## Tl₂PtF₆ (space group P3̄m1, No. 164), +1.5% uniaxial strain along [1-100]
r2SCANh results
lowest photon energy hν with α ≥ 10 μm⁻¹: 3.753 eV
spectral reflectance at 589 nm: 10.14 %
real part of the complex refractive index at 589 nm: 1.935
absorption index k at 589 nm: 0.000
real part of the complex refractive index at 193 nm: 2.515
absorption index k at 193 nm: 0.286

## AlAu₅ (space group P4/mmm, No. 123), -0.8% biaxial strain in the (001) plane
MS0 results
density of electronic states g(E) within roughly 0.2 eV on either side of the Fermi level: 0.267 states/eV per atom
mean in-plane stress (negative in compression): -1.321 GPa

## Ti₂KF₇ (space group Cmmm, No. 65)
PET-OMat-S (machine-learned potential) results
V/N: 13.6 Å^3/atom

## Lu2ScAlO6 (space group C2/m), -1.5% uniaxial strain along [010]
MACE-MPA-0 (machine-learned potential) results
E_strained − E_unstrained: 1.928 meV atom⁻¹
σ (uniaxial, tension positive): -3.655 GPa

## Mg₄KAs₃ (space group P4/mmm, No. 123)
optPBE-vdW results
direction-averaged hole mass mh (harmonic mean): 0.642 m0

## Mo₂WS₄Se₂ (space group P3m1, No. 156)
r2SCAN+D3(BJ) results
mass density: 6.336 g/cm3
nearest-neighbor distance averaged over all atoms: 2.445 angstrom
a: 3.212 angstrom
c-axis length: 19.42 angstrom
average distance from the Mo site to its 6 nearest neighbors: 2.411 angstrom

## CF₄ phase II
PBEsol+D3(BJ) results
computed minimum direct band gap: 9.459 eV

## BiSnAu₂ (space group P3m1, No. 156)
r2SCAN results
mass density: 12.25 g/cm3
nearest-neighbor distance averaged over all atoms: 2.862 angstrom
a: 4.477 angstrom
c-axis length: 22.55 angstrom
average distance from the Au site to its 8 nearest neighbors: 2.913 angstrom

## Co2Pt6Ni (space group Fmmm)
r2SCAN results
enthalpy of formation: -0.15 eV per atom

## Sc3Ag3VSe8 (space group R-3m)
PBEsol results
enthalpy of formation: -0.92 eV per atom

## EuPtAl2 (space group R-3m)
PBEsol results
structural energy difference relative to the Cmcm form: 107.0 meV atom⁻¹
VRH Poisson's ratio: 0.242
speed of sound (longitudinal, polycrystalline): 3.994 km/s
S-wave velocity of the polycrystalline material: 2.332 km/s
θD from the mean sound velocity: 279.9 K

## Mn2Au4Cu3 (space group C2/m)
PET-OMat-S (machine-learned potential) results
modulus of rigidity (Hill average): 35.66 GPa
isotropic Young's modulus in the Voigt–Reuss–Hill (VRH) scheme: 97.74 GPa
VRH Poisson's ratio: 0.370
speed of sound (longitudinal, polycrystalline): 3.618 km/s
S-wave velocity of the polycrystalline material: 1.641 km/s
θD from the mean sound velocity: 222.6 K